Computed values

a mean-field microkinetic model on r²SCAN+rVV10//rev-vdW-DF2 (worse than guessing on published processes) predicts that deposition of iridium on Ir(111) by thermal ALD cycles of Ir(CF3COCHCOCF3)(CO)₂/CH₃CH(CH₃)OH (doses: 10 Pa for 2 s then 100 Pa for 10 s, with 5 s purges, hfac: hexafluoroacetylacetonate) (remark: this model missed its lab check; the model has no sink for the precursor's carbon, so any that stays limits growth; no growth of Ir, with solid C favoured; that may be false, as this functional puts deposition too far uphill) has a net growth per cycle (GPC) of Ir at 100 °C of 0.00 atoms/nm², a net growth per cycle (GPC) of Ir at 200 °C of 0.00 atoms/nm², a net growth per cycle (GPC) of Ir at 300 °C of 0.00 atoms/nm² and a net growth per cycle (GPC) of Ir at 400 °C of 0.00 atoms/nm².